Simulation summary

[r2SCAN] Ho6Ir2Cd in P-6 (remark: 4f moments left out; the magnetic order is undecided): largest atomic moment = 0.03 μB, magnetisation = 0.03 T, size of the spin polarisation at Fermi level = 17 %, lead of parallel spins over the best other order = 2 meV per magnetic atom
[PBE] HgWO₄ in C2/c: density = 8.52 g/cm³, energy above competing phases = -2 meV/atom, cohesive energy = 5.06 eV/atom; vs observed: density = 9.212 g/cm³ (monoclinic)
[r2SCAN+rVV10] BiScV₂O₈ in I4̄m2: volume = 12.9 Å³/atom
[r2SCAN] C14 MoBe2 in P63/mmc: density = 6.09 g/cm³, cohesive energy = 4.74 eV/atom, states at Fermi level = 0.32 per eV per atom; vs observed: density = 6.058 g/cm³ (X-ray density)